{"formula": "(001) facet of monoclinic-phase HfO₂, fluorinated to 7.6 bridging F per nm²", "case": "Cl atom (bonded to Al) of intact adsorbed AlCl3, adsorbed at an areal density of 0.95/nm²", "xc": "PBEsol ΔSCF on r2SCAN+rVV10 geometries", "remark": "not checked against measurements; one of several forms of this termination; the surface is metastable, as it has a lower form", "core-level Cl 2p3/2 binding-energy shift (relative to Cl bonded to Al in gaseous AlCl3) [eV]": -1.99}
{"formula": "pristine (110) face of NiAl", "case": "ordered monolayer of the amine C10H6F17N (R-NH2 → RNH2*, R = 1H,1H,2H,2H-perfluorodecyl), 2.47 molecules/nm², 2 per cell", "xc": "rev-vdW-DF2", "remark": "this kind of calculation missed its lab check; such changes were mostly too negative", "change in work function on coating [eV]": -1.14}
{"formula": "amorphous phase of In-Ga-Zn-O with 3:1:1 cation stoichiometry", "case": "O atom (bonded to 2 In and 1 Ga; 3.48 Å from the defect) at interstitial H (charge -1; as a hydroxyl; nearest metals Ga at 2.4 Å, In at 2.5 Å, In at 2.6 Å, Ga at 2.9 Å and In at 3.1 Å)", "xc": "HSE06 on r2SCAN geometries", "remark": "such values missed their lab check; a learned potential made the glass; it may ionize in a larger cell; metals trap two of the electrons, and in HSE06 such forms are almost never as stable as charge +1; includes a lasting rearrangement of the glass", "quadrupole coupling C_Q of ¹⁷O [MHz]": 5.50}
{"formula": "single palladium adatom at an A-type step, with its square microfacet, on Re(0001)", "xc": "transition-state theory on PBEsol with r2SCAN+rVV10's prefactor", "remark": "the same calculation in r2SCAN+rVV10 missed its lab check on barriers; the prefactor is assumed, and may be tenfold off", "rate per path of descending the step by exchange (25 °C) [s⁻¹]": 0.0086, "rate per path of descending the step by exchange (100 °C) [s⁻¹]": 7.0, "rate per path of descending the step by exchange (250 °C) [s⁻¹]": 14000, "rate per path of descending the step by exchange (400 °C) [s⁻¹]": 990000}
{"formula": "GaAs", "case": "nitrogen atom occupying an arsenic lattice site neighboring a tin atom occupying a gallium lattice site, charge 0, spin 1/2, about C3v symmetry, nucleus: Ga with 4 As at 2.45 to 2.47 Å, 5.95 Å from the atom with the most spin, mean of 3 alike", "xc": "PBEsol on HSE06 geometries", "remark": "a mean over unlike nuclei or directions", "net spin on the atom (in its Voronoi cell) [electrons]": 0.007}
{"formula": "free-standing (1̄11) slab of monoclinic (P21/c) ZrO₂ with 6 cation layers", "case": "2×1 cell, bare, 2 Al_Zr + 1 V_O per 89 Å² cell, dopants in the second cation layer", "xc": "one-shot HSE06 on r2SCAN+rVV10 orbitals and geometries", "remark": "not checked against measurements", "solution energy (taking up corundum and giving off monoclinic ZrO2) [eV per Al]": 1.355}
{"formula": "gaseous BBr3(CO)", "case": "name: tribromo(carbonyl)boron", "xc": "binary-encounter-Bethe (BEB) theory on G0W0 levels//ωB97X-D3(BJ)", "remark": "this method missed its lab check", "peak total electron-impact ionization cross section [Å²]": 17.4}
{"formula": "AlH(CH₃)I* → Al(CH₃)I* + H* on Al/Cu-terminated θ-CuAl₂(101)", "xc": "r2SCAN+rVV10//rev-vdW-DF2", "remark": "the same calculation in rev-vdW-DF2 missed its lab check", "activation barrier from the adsorbed reactant [eV]": 0.26, "energy of the transition state relative to the gas-phase reactant [eV]": -1.68}
{"formula": "surface reaction cyclo[CH(SiI₂)CHCHCHCH]* → (Cp)* + SiI₂* over Sc/Si-terminated ScSi(010), axis setting c < a < b", "xc": "harmonic transition-state theory on rev-vdW-DF2", "remark": "this method missed its lab check on barriers; a reactant or product has no intact minimum; further bonds break past the saddle", "log10 of the forward rate constant in s⁻¹ (200 °C)": 7.0, "log10 of the forward rate constant in s⁻¹ (300 °C)": 8.1, "log10 of the forward rate constant in s⁻¹ (400 °C)": 8.9}
{"formula": "amorphous phase of In-Ga-Zn-O with 1:3:2 cation stoichiometry", "case": "O atom (bonded to 1 In and 2 Ga; 3.19 Å from the defect) at an O vacancy (charge +2; the missing O was bonded to 1 In and 2 Ga; nearest metals In at 2.2 Å, Ga at 2.4 Å, Ga at 2.8 Å, Ga at 2.9 Å and Zn at 3.0 Å)", "xc": "r²SCAN", "remark": "not checked against measurements; a learned potential made the glass; without the cell's charged background, about 0.2 eV higher per unit of positive charge; with the core hole its sign may differ", "initial-state O 1s binding-energy shift (relative to its element's mean in the defect-free film) [eV]": -0.24, "initial-state O 1s binding-energy shift (relative to the same atom without the defect) [eV]": 0.05}
{"formula": "amorphous Ga2O3", "case": "Ga atom (bonded to 4 O; 3.18 Å from the defect) at interstitial H (charge +1; as a hydroxyl; nearest metals Ga at 2.3 Å, Ga at 2.4 Å, Ga at 2.4 Å, Ga at 2.5 Å and Ga at 2.9 Å)", "xc": "HSE06 on r2SCAN geometries", "remark": "such values missed their lab check; a learned potential made the glass", "quadrupole coupling C_Q of ⁷¹Ga [MHz]": 25.6}
{"formula": "clean anatase TiO₂(101)", "case": "C atom (bonded to 2 O and C) of intact adsorbed acetic acid, adsorbed at an areal density of 0.86/nm²", "xc": "r2SCAN ΔSCF on r2SCAN+rVV10 geometries", "remark": "not checked against measurements; less sure, as electrons probably drifted into a level that the hole pulls down", "core-level C 1s binding-energy shift (relative to C bonded to 2 O and C in gaseous AcOH) [eV]": -0.36, "final-state (screening) part of the C 1s shift (relative to C bonded to 2 O and C in gaseous AcOH) [eV]": -1.82}
{"formula": "CH₃CHCH surface species on a Ni₂Al₃(101̄1) slab with aluminum termination", "xc": "r2SCAN+rVV10//rev-vdW-DF2", "remark": "the same calculation in rev-vdW-DF2 missed its lab check", "formation energy (against CH4(g) and H2(g)) [eV]": 2.35}
{"formula": "Ru₂Al₃", "sg": "#139", "case": "argon interstitial, lowest-energy site, Ar coordinated by 2 Al and 4 Ru, host Al atoms pushed off their lattice sites, referenced to Ar gas", "xc": "r²SCAN", "remark": "not checked against measurements; the small cell strains the interstitial, raising its energy", "solution energy (without zero-point energy) [eV]": 11.12, "solution energy (with zero-point energy) [eV]": 11.17}
{"formula": "substitutional nitrogen (N_O) near the interface in an amorphous Al₂O₃-on-InGaZn₄O₇ stack, both layers amorphous", "case": "mixed Al/Zn coordination (2 Al, 2 Zn), 0.0 Å inside a-Al₂O₃ from interface 1", "xc": "HSE06", "remark": "one site in one model; a metastable level; not converged with the cell's size; this method missed its lab check", "transition level above valence band of amorphous InGaZn4O7 (+1/0) [eV]": 1.82, "transition level below conduction band of amorphous InGaZn4O7 (+1/0) [eV]": 0.65, "transition level above valence band of amorphous Al2O3 (+1/0) [eV]": 1.68, "transition level below conduction band of amorphous Al2O3 (+1/0) [eV]": 3.76}
{"formula": "fluorinated wurtzite ZnO(10-10), with 11.9 F per nm²", "case": "surface Zn atom (bonded to 3 F and O, and to F of the adsorbate; 1.2 Å below the adsorbate-free surface's top heavy atom) beside reacted NF3 (split into NO (with O from the slab, with no bond to the surface) and 3 × F (on Zn)), coverage 0.75 per nm²", "xc": "HSE06 ΔSCF on r2SCAN+rVV10 geometries", "remark": "its lab check passed, but had no case like this; the surface is metastable, as it has a lower form; other products may be lower", "core-level Zn 2p3/2 binding-energy shift (relative to the substrate's own line) [eV]": 0.68}
{"formula": "individual Zr atom on the (111) surface of Al", "xc": "RPBE", "remark": "the same calculation in r2SCAN+rVV10 missed its lab check on metal adatoms", "adsorption energy from the free atom (negative if bound) [eV]": -3.895}
{"formula": "NiSi", "sg": "#62", "case": "bromine hopping between interstitial positions, in its stable configuration Br displaces Si and occupies its site, along [010], where diffusion is fastest, Br₂ pressure of 1 bar, dilute limit assumed, compound formation neglected", "xc": "r2SCAN + harmonic transition-state theory", "remark": "not checked against measurements; the small cell strains the interstitial, raising its energy; the small cell strains the saddle, raising its energy; one saddle of the network is mostly a move of host atoms, with an assumed prefactor; reaching this path from the most stable site may cost more", "log10 of the permeability in atoms/(m s) (100 °C)": -83.9, "log10 of the permeability in atoms/(m s) (400 °C)": -38.9, "log10 of the permeability in atoms/(m s) (800 °C)": -18.0}
{"formula": "HfZrO4", "sg": "Pc", "case": "Al on Zr's site next to interstitial H, polar orthorhombic phase, Hf and Zr in alternate (001) planes, charge -1, spin 1/2, about C1 symmetry, nucleus: Zr with 7 O at 2.09 to 2.48 Å, with the most spin", "xc": "PBEsol on HSE06 geometries", "remark": "hardly checked against measurements for such a metal; this charge is never the stable one; much of the isotropic part may be the PAW potential's error; the isotropic part is numerically unsure by about 3 MHz; the orbital term is left out, and may be large; the isotropic part lacks core polarization", "isotropic ⁹¹Zr hyperfine coupling a [MHz]": 44.8}
{"formula": "Si", "case": "selenium at a substitutional site neighboring tellurium at a substitutional site, charge +1, spin 1/2, about C3v symmetry, nucleus: Si with 3 Si at 2.33 to 2.35 Å and 1 Te at 2.57 Å, 4.83 Å from the atom with the most spin, mean of 3 alike", "xc": "HSE06", "remark": "probably depends on the cell's size; sensitive to the k-mesh; the isotropic part lacks core polarization", "principal ²⁹Si hyperfine value (smallest in size) [MHz]": -1.00, "principal ²⁹Si hyperfine value (middle in size) [MHz]": -1.01, "principal ²⁹Si hyperfine value (largest in size) [MHz]": -4.78}
{"formula": "gaseous ScS", "case": "name: scandium monosulfide", "xc": "G0W0@ωB97X-D3(BJ)//ωB97X-D3(BJ)", "remark": "not checked against measurements", "binding energy of occupied level 1 (counted from the highest, with levels of like energy grouped) [eV]": 6.8, "binding energy of occupied level 2 (counted from the highest, with levels of like energy grouped) [eV]": 8.8, "binding energy of occupied level 3 (counted from the highest, with levels of like energy grouped) [eV]": 9.2, "binding energy of occupied level 4 (counted from the highest, with levels of like energy grouped) [eV]": 9.2, "binding energy of occupied level 5 (counted from the highest, with levels of like energy grouped) [eV]": 18.6, "binding energy of occupied level 6 (counted from the highest, with levels of like energy grouped) [eV]": 38.4}
{"formula": "θ-Al2O3", "sg": "C2/m", "case": "Hf on Al's site next to Si on Al's site, charge -2, Cs symmetry", "xc": "PBEsol at r2SCAN's lattice", "mean distance from Si to 3 O neighbours (for the defect's Si) [Å]": 1.740}
{"formula": "IrSi", "sg": "#62", "case": "phosphorus interstitial, a further low-energy defect structure, host Si dislodged to an off-lattice position by P taking its site, 6 Ir and 2 Si around the P atom, which lies 0.14 Å from the closest ideal Si site", "xc": "r²SCAN", "vibrational energy ħω of P in the fixed host (lowest of three modes) [meV]": 35, "vibrational energy ħω of P in the fixed host (middle of three modes) [meV]": 45, "vibrational energy ħω of P in the fixed host (highest of three modes) [meV]": 50}
{"formula": "reaction Ru(cyclo[CH2CHCHCHCHCH])* → Ru* + cyclo[CH2CHCHCHCHCH]* on Ru(0001) precovered with 3.9 CO per nm²", "case": "slab area 1.02 × 10⁻¹⁴ cm² per cell", "xc": "r2SCAN+rVV10//rev-vdW-DF2", "remark": "the same calculation in rev-vdW-DF2 missed its lab check on clean surfaces' barriers; the clean surface's value is doubtful; DFT didn't follow the whole path; it binds differently on the clean surface", "energy of the transition state less that on the clean surface, both relative to the gas [eV]": 0.17}